First-principles data

crystal & symmetry & system & functional & remark & result \\
\hline
MoO2Cl2* + Si* → MoO2Cl* + SiCl* on Mo(110) (10.7 Si/nm² precoverage) & - & periodic surface cell of 1.12 square nanometres & rev-vdW-DF2 & this method missed its lab check on clean surfaces' barriers; the surface itself rearranges; the clean surface's value is doubtful & change in transition-state energy from the clean surface, with both energies relative to the gas 2.69 eV \\
Si(OEt)4 adsorbed on bare Rh(111) & - & coverage 1.01 per nm², intact & r2SCAN+rVV10 & this method missed its lab check & E_ads (negative for stable adsorption) -1.88 eV \\
wurtzite GaN with Mg on 8.33% of the cation sites and Ti on 8.33% of the cation sites & - & (0001) film at +2% biaxial strain, one quasi-random Ga40Mg4Ti4N48 cell & PBEsol & the same calculation in r2SCAN+rVV10 missed its lab check & high-frequency relative permittivity ε_∞ perpendicular to c 6.28; out-of-plane optical dielectric constant (parallel to c) 6.48 \\
Pbcn SnO2 (100) slab model (α-PbO2 prototype, 4 cation layers, no substrate) & - & indices defined for lattice constants 4.7, 5.7, 5.2 Å, nothing adsorbed & one-shot HSE06 on r2SCAN+rVV10 orbitals and geometries & not checked against measurements & γ_surf (mean of both faces) 1.80 J/m^2; relative energy E_rel (bulk P42/mnm rutile = 0) 900.0 meV per cation; parent-crystal energy referenced to the bulk P42/mnm rutile phase 59.5 meV per cation \\
transfer of CH2CHCH2 from adsorbed Al(CH2CHCH2) to the Al/Co-terminated CoAl(110) surface, leaving Al* & - & - & r2SCAN+rVV10//rev-vdW-DF2 & this method puts whole depositions too far uphill; the slab's lower magnetic state isn't used & reaction energy with each species adsorbed separately 0.31 eV \\
gaseous WCp(CO) & - & name: carbonyl(cyclopentadienyl)tungsten & ωB97M-V//ωB97X-D3(BJ) & a ground state's spin is unsure; spin-contaminated; the ion may have a lower form & energy of the relaxed anion relative to the anion at the neutral geometry 0.05 eV \\
monoclinic ZrO2 & P21/c & vacancy of O next to a vacancy of O, in its lowest form at each charge & DD-r2SCAN & not checked against measurements & V_rel (q = 0) -1.6 Å³; strain derivative of the formation energy in charge state 0 under tensile biaxial strain in the (001) plane -32 meV/%; ∂E_form/∂ε for [100] uniaxial loading with free lateral relaxation, tensile strain positive, charge 0 -1 meV/% \\
zinc-blende Ge0.5Si0.5 & - & H interstitial (H_i), ordered host, 1×10²⁰ defects per cm³ in charge state +1, excluding free-carrier scattering & HSE06 (partly with r2SCAN force constants) + T-matrix and Boltzmann transport & the same calculation in r2SCAN missed its lab check on dopants that give free carriers; the real, disordered material conducts heat much less well; rough, as an atom is too loosely held to be harmonic & average phonon-defect scattering rate at 0.5 THz 0.0019 ns⁻¹; average phonon-defect scattering rate at 1 THz 0.033 ns⁻¹; average phonon-defect scattering rate at 1.5 THz 0.28 ns⁻¹; average phonon-defect scattering rate at 2 THz 9.6 ns⁻¹; average phonon-defect scattering rate at 3 THz 48 ns⁻¹; average phonon-defect scattering rate at 4 THz 17 ns⁻¹ \\
substitutional Cl at the O site in a-InGaZnO with In:Ga:Zn = 1:3:6 & - & site mean, E_F set to the CBM, μ values = ½E(Cl2) and ½E(O2) & HISS & a learned potential made the glass; not checked against measurements; some of its traps are shallow in r2SCAN, and may ionise in a larger cell & defect formation energy E^f[X^q] for q = -1 2.40 eV \\
near-interface O vacancy in Al2O3/Al0.25Ga0.75N(0001) & - & 0.8 Å into the amorphous Al2O3 from interface 1, the Ga face, (0001), of Al0.25Ga0.75N against Al2O3, total charge 0, reaction: the O vacancy + H2 → 2 H on its cations & HISS & one path at one site in one model; an end point may not be fully relaxed; more than one step, with one saddle converged; not checked against measurements & energy at the top of the minimum-energy path relative to the unreacted neutral site and isolated H2 1.64 eV \\
the gas-phase dissociative ionization e⁻ + SbHCl → SbH⁺ + Cl + 2 e⁻ & - & - & ωB97M-V//ωB97X-D3(BJ) & not checked against measurements & thermochemical reaction threshold ΔE(0 K) 11.74 eV \\
amorphous HfO2 with 6.7 OH per nm² & - & reaction O-H* + Hf(MeCp)2Me(OMe) → O-Hf(MeCp)2(OMe)* + CH4 (Hf(MeCp)2Me(OMe) = methoxo(methyl)bis(methylcyclopentadienyl)hafnium) at a full inhibitor layer of acetylacetone (enol) (bound by Hacac + OH* → C5H7O2* + H2O; 3.3 per nm²), less one molecule per cell,, 1.19 nm² cell, gas at 10 Pa & transition-state theory on ωB97M-V//r2SCAN+rVV10 & not checked against measurements; an unconfirmed saddle; one patch of a glass that a learned potential made; with estimated vibrations & Arrhenius activation energy of the reaction from the adsorbed state at 250 °C 2.08 eV; log10 of the surface reaction rate constant relative to the adsorbed state, k in s⁻¹, T = 250 °C -9.9; log10 of the reverse rate constant in s⁻¹ at 250 °C -8.4; log10 of the reaction probability per surface collision at 250 °C -20.3 \\